Computed values

1. adsorbate-free W(110), surface W atom (bonded to 10 W, and to Si and C of the adsorbate; 0.1 Å above the adsorbate-free surface's top heavy atom) beside the adsorbed product of the step SiMe3* → SiMe2* + Me* (earlier: SiMe3(NMe2) dissociates at its bond to NMe2), coverage 0.88 per nm²: PBEsol ΔSCF on r2SCAN+rVV10 geometries (remark: its lab check passed, but had no case like this; the product may have lower forms) W 4f7/2 binding energy (referenced to the Fermi level, calibrated to one measured line) 31.26 eV, tungsten 4f7/2 core-electron binding energy shift (ΔCEBE) from the same level in the substrate -0.13 eV